Computed values

Task: estimate the ωB97X-D3(BJ) result for the reaction of Sn(CH<sub>3</sub>O)<sub>2</sub>(CH<sub>3</sub>)<sub>2</sub> with CH<sub>3</sub>OH to form Sn(CH<sub>3</sub>O)<sub>3</sub>(CH<sub>3</sub>) and CH<sub>4</sub> in the gas phase.
Answer: r(Sn–C) of the reacting bond in the first reactant 2.11 angstrom, Mayer bond order of the reacting Sn-C bond in the first reactant 1.07, Hirshfeld charge of Sn in the first reactant 0.66 e, bond distance d(H–O) (reactant 2, reacting bond) 0.96 angstrom and Mayer bond order of the reacting H-O bond in the second reactant 0.98